Computed values

We ran r2SCAN on r2SCAN+rVV10 geometries on an F atom (bonded to Hf of the surface) of reacted F2 (split into 2 × F (on Hf)) on hydroxylated monoclinic HfO2(-111), with 2.3 terminal OH, 2.3 bridging OH and 2.3 H2O per nm² (coverage 0.76 per nm²) (remark: other products may be lower) and found that its ground-state partial charge on F from Bader analysis is -0.71 e, its Bader charge of F with the core hole (hole charge included) is 0.03 e and its adsorbate's uptake of Bader electrons in response to core ionisation (overstates the charge transfer) is 0.26.